First-principles data

OsBaF6 in R-3, (11-20) face, 11.2 Å thick film by HISS → theoretical electronic band gap 3.06 eV